| Compound | Space group | Theory | Lowest optical phonon at the zone centre (negative if imaginary) [cm⁻¹] |
|---|---|---|---|
| Cd4S3Se | P3m1 | PBE | 30.79 |